DFT results

DFT (PBEsol) run on Ti2V3Fe (space group R-3m), Nb-for-Ti substitution, 12.5% Nb finished: density of electronic states g(E) within roughly 0.4 eV on either side of the Fermi level = 0.930 states/eV per atom
HSE06 hybrid DFT run on CdZnGeO4 (space group Cm), neutral O vacancy (site 2 of 8), 28-atom cell finished: theoretical widest band gap in the vicinity of the Fermi level = 2.474 eV, theoretical energy of the lowest unoccupied state relative to the highest occupied state = 2.474 eV
vdW-DF2 run on LiAgAl2Se4 (space group I-42m), Cd-for-Ag substitution, 1 in 5 finished: substitution energy E_sub = 0.5 eV
DFT (PBEsol) run on LaSnSe (space group P4/nmm), neutral La vacancy, 24-atom cell finished: density of electronic states g(E) within roughly 0.4 eV on either side of the Fermi level = 0.575 states/eV per atom